DFT results

1. FeRhF6 (R-3), at 600 K: r2SCAN+U frequency at which the normalised accumulated lattice thermal conductivity for 100 nm crystallites reaches 50% 83 1/cm, frequency at which the normalised accumulated lattice thermal conductivity for 100 nm crystallites reaches 90% 218 1/cm
2. In<sub>5</sub>P<sub>3</sub>S<sub>3</sub> (No. 25), at 600 K: r2SCAN+rVV10 frequency at which the normalised accumulated lattice thermal conductivity for 100 nm crystallites reaches 50% 50 1/cm, frequency at which the normalised accumulated lattice thermal conductivity for 100 nm crystallites reaches 90% 126 1/cm
3. MgBeSi<sub>2</sub>As<sub>4</sub> (No. 82), at 600 K: DFT (r2SCAN) frequency at which the normalised accumulated lattice thermal conductivity for 100 nm crystallites reaches 50% 82 1/cm, frequency at which the normalised accumulated lattice thermal conductivity for 100 nm crystallites reaches 90% 143 1/cm
4. ZnSnSbP (No. 24), at 300 K: r2SCAN+rVV10 frequency at which the normalised accumulated lattice thermal conductivity for 100 nm crystallites reaches 50% 53 1/cm, frequency at which the normalised accumulated lattice thermal conductivity for 100 nm crystallites reaches 90% 108 1/cm
5. CaMgCoF<sub>6</sub> (No. 163), at 300 K: r2SCAN+U frequency at which the normalised accumulated lattice thermal conductivity for 100 nm crystallites reaches 50% 85 1/cm, frequency at which the normalised accumulated lattice thermal conductivity for 100 nm crystallites reaches 90% 237 1/cm
6. BaTiGe<sub>2</sub>O<sub>7</sub> (No. 5), at 600 K: DFT (r2SCAN) frequency at which the normalised accumulated lattice thermal conductivity for 100 nm crystallites reaches 50% 83 1/cm, frequency at which the normalised accumulated lattice thermal conductivity for 100 nm crystallites reaches 90% 347 1/cm
7. GdUH2I4 (P-6m2), at 600 K: r2SCAN+rVV10 frequency at which the normalised accumulated lattice thermal conductivity for 100 nm crystallites reaches 50% 49 1/cm, frequency at which the normalised accumulated lattice thermal conductivity for 100 nm crystallites reaches 90% 89 1/cm
8. Zn<sub>3</sub>MnSe<sub>4</sub> (No. 215), at 300 K: DFT (r2SCAN) frequency at which the normalised accumulated lattice thermal conductivity for 100 nm crystallites reaches 50% 61 1/cm, frequency at which the normalised accumulated lattice thermal conductivity for 100 nm crystallites reaches 90% 126 1/cm